Computed values

According to DFT (PBE), CdZn3O4 [Pm, monoclinic] has a D_calc of 5.790 g/cm3, a mean NN distance of 2.016 angstrom, a lattice constant a of 5.436 angstrom, a cell parameter along the b axis of 3.347 angstrom, a unit-cell edge length c of 5.873 angstrom and a β (conventional cell) of 90.36 degrees.